DFT results

Task: estimate the r²SCAN result for N at the bcc W Σ17 (530)[001] symmetric tilt grain boundary (best interstitial site found, one segregated atom per 0.88 nm² of boundary plane) (remark: this method missed its lab check).
Answer: E_seg relative to an interstitial site in bulk W (negative if bound) -2.59 eV